Computed values

HSE gives KNa₃WO₅ (space group C2/m) a calculated band gap of 5.37 eV.

r²SCAN predicts that a dilute solid solution of phosphorus in Hf₂Zr₂N₃ (space group C2/m) has a heat of solution of P of -1.02 eV, a heat of solution of P at saturation of 2.41 eV and a change of volume by one atom of P of 12.1 Å³.

r²SCAN+rVV10 predicts that K₂Hg₇ (space group P3̄m1) has a formation energy of -0.24 eV/atom.

r²SCAN predicts that Pd₂Cu₃ (space group R3̄m) has a mean energy of a set of vacancies of 1.21 eV.

r²SCAN gives SmCuAl (space group P-62m) a root-mean-square Fermi velocity of 3.21 10⁵ m/s, a plasma frequency along a of 2.67 eV, a plasma frequency along b of 2.67 eV and a plasma frequency along c of 3.65 eV.

the study of a defect (r²SCAN, against HSE06's band edges, with one trapped carrier's self-interaction removed) gives a Ge atom occupying a Ga lattice site (Ge_Ga) in Sr₅Ga₆O₁₄ (space group P2₁/c) a defect's formation energy in mid-gap, under the growth that favours it of -0.27 eV.

a hydrogen-like model (on r²SCAN's band mass) gives a Mg interstitial defect (Mgᵢ) in Cd₂Ta₂O₇ (space group Fd3̄m) (remark: a hydrogen-like estimate) a defect's donor level, below the conduction-band bottom of 0.00 eV and a defect's deepest level, from the nearer band edge of 0.00 eV.

r²SCAN+rVV10 predicts that MgGa3As3Te (space group R3m) has a formation energy of -0.46 eV/atom.